interface between Ti3Ga and diamond(001); r2SCAN with HSE06 band edges (remark: this method failed its lab check); Schottky barrier height for electrons 3.63 eV; Schottky barrier height for holes 1.66 eV
Cu3Au(111) on In2O3(11−20) (corundum structure); r2SCAN+rVV10 with HSE06 band edges; Schottky barrier height for electrons -0.34 eV
cubic ScAl3(111)/hexagonal BaNiO3(10-10); r2SCAN+rVV10 with HSE06 band edges (remark: this method failed a lab check: a barrier's change between two metals on one substrate); Schottky barrier height for electrons 0.53 eV; Schottky barrier height for holes 2.66 eV
interface between LaZn5 and 6H-SiC(0001); r2SCAN with HSE06 band edges (remark: this method failed its lab check); Schottky barrier height for electrons 0.88 eV; Schottky barrier height for holes 2.03 eV